- SnAu2Ag4In5 [No. 8]: DFT-PBE density of states within about 0.4 eV of the Fermi level 0.323 states/eV per atom
- Ti6Ir7Al16 [Fm-3m], Sn substituting for Al (9-fold site), 1 in 16: DFT-r2SCAN density of states within about 0.4 eV of the Fermi level 0.377 states/eV per atom